Calculations on Ga3AlPBiAs2 [Pm] with HSE06 (remark: doubtful: it includes the strain energy of another functional's geometry) yield an energy of mixing from Ga3AlPAs3 and Ga3AlPBi3 in the Pmm2 structure of 35.35 meV/atom.